Computed values

[r2SCAN ΔSCF on r2SCAN+rVV10 geometries] clean Ir(111), Sn atom (bonded to Ir of the surface) of intact adsorbed SnCl4, surface coverage 0.98 nm⁻² (remark: not checked against measurements; partly dissociated, with a bond stretched by over 18%; at best metastable, as a reacted form is lower): E_B(Sn 3d5/2) + Φ(adsorbate-free surface) − E_B(Sn 3d5/2 of Sn bonded to 4 Cl in gas-phase SnCl4) = -4.20 eV, initial-state Sn 3d5/2 binding energy shift (vs. Sn bound to 4 Cl in gaseous SnCl4, work function of the adsorbate-free surface added) = -1.40 eV, final-state (FS) term of the Sn 3d5/2 CLS (ref. Sn bound to 4 Cl in SnCl4 gas, adsorbate-free surface WF added) = -2.80 eV